Computed values

[DFT (r2SCAN)] TiMn4Ga (space group #12): enthalpy of formation = -0.15 eV per atom
[DFT (r2SCAN)] SrY4Si3O13 (space group #173): Y 4d orbital occupancy per atom = 1.1, occupied Y 4d band center relative to the valence band maximum = -2.82 eV, Si 3p orbital occupancy per atom = 0.9, occupied Si 3p band center relative to the valence band maximum = -4.18 eV, O 2p orbital occupancy per atom = 5.1, occupied O 2p band center relative to the valence band maximum = -2.45 eV